Simulation summary

crystal	case	theory	remark	absolute IR intensity A per cell (E-field perpendicular to the surface) [km/mol]
Si(001)-2x1 with a chemisorbed H layer	band of the bend of SiH bonded to three Si (2 modes per cell) at the reacting site before the step BH3(g) + H* → BH2* + H2(g) (at a surface Ge atom next to Si), cell covering 2.4 square nanometres	rev-vdW-DF2	not checked against measurements	0.2
trimethylsilylated amorphous SiO2 (2.1 OSiMe3 nm⁻², 2.1 OH nm⁻²)	band of the antisymmetric Si-O stretch of OH bonded to Si (mixed with the motion of the slab's own bonds; one mode per cell), cell covering 1.5 square nanometres	PBEsol	not checked against measurements; one small patch, and a learned potential made the glass	8.6